BEEF-vdW against the same structure run on rock-salt ZrS (Fm-3m), compare: structure finished: E − E_ref in BEEF-vdW (ref: lower-energy structure in the trial report) = 285 meV atom⁻¹
BEEF-vdW against the same structure run on thallium indium disulfide (Fd3̄m, #227), compare: structure finished: E − E_ref in BEEF-vdW (ref: lower-energy structure in the trial report) = 63 meV atom⁻¹